{"formula": "Y5AgIn4", "sg": "P4/mmm", "case": "(101) surface, 10.5 Å film", "xc": "r2SCAN", "work function [eV]": 3.73}
{"formula": "scandium zirconium oxide (Sc2ZrO)", "sg": "Cmmm", "case": "(100) slab, 4.8 Å thick film", "xc": "LDA", "work function [eV]": 2.97}
{"formula": "NbNi2Al intermetallic", "sg": "P6_3/mmc", "case": "(11-20) slab, 10.0 Å thick film", "xc": "PBEsol", "work function [eV]": 4.71}
{"formula": "magnesium lanthanum palladium germanide (MgLaPd2Ge2)", "sg": "P-3m1", "case": "(10-10) slab, 3.7 Å thick film", "xc": "r²SCAN+SOC", "work function [eV]": 4.14}
{"formula": "La2Pd2Sn", "case": "(100) film, about 12 Å thick (on the ordered crystal's own axes)", "xc": "HSE06", "work function [eV]": 2.54}
{"formula": "Sb1 Se2", "case": "tin atom occupying an antimony lattice site (Sn_Sb) in a sheet, 1 out of 12", "xc": "LDA", "work function [eV]": 5.58}
{"formula": "As1 S2 Sb2", "case": "neutral sulfur-on-antimony antisite (S_Sb) (3-fold site) in a sheet, 30 atoms per supercell", "xc": "r2SCAN", "work function [eV]": 4.94}
{"formula": "Pt5In intermetallic", "sg": "C2/m", "case": "(010) slab, 8.5 Å thick film", "xc": "HSE06", "work function [eV]": 5.26}
{"formula": "indium aluminum nitride (In2AlN3)", "sg": "P-3m1", "case": "(10-10) slab, 8.2 Å thick film", "xc": "r2SCAN", "work function [eV]": 5.11}
{"formula": "RhPd4Ni4 intermetallic", "sg": "I4/mmm", "case": "(110) slab, 11.2 Å thick film", "xc": "WC", "work function [eV]": 4.93}
{"formula": "yttrium platinum silicide (Y2PtSi)", "case": "thin (001)-oriented layer, slab thickness of about 7 Å, surface indexed in the ordered cell", "xc": "r2SCAN", "work function [eV]": 2.49}
{"formula": "Cr1 S6 Sb2", "sg": "C2/m", "case": "two-dimensional structure, 1L", "xc": "r2SCAN", "work function [eV]": 5.53}
{"formula": "Ru2Ni3Al5 intermetallic", "sg": "Cmmm", "case": "(100) slab, 8.1 Å thick film", "xc": "r²SCAN+rVV10", "work function [eV]": 4.94}
{"formula": "Sc2SbS", "sg": "Pnma", "case": "(001) surface, 13.1 Å film", "xc": "PBEsol", "work function [eV]": 2.36}
{"formula": "Nb8Ni intermetallic", "sg": "I4/mmm", "case": "(110) slab, 20.3 Å thick film", "xc": "r2SCAN", "work function [eV]": 4.67}
{"formula": "Sr2Ca2Mg", "sg": "I4/mmm", "case": "(110) surface, 14.7 Å film", "xc": "HSE06", "work function [eV]": 2.76}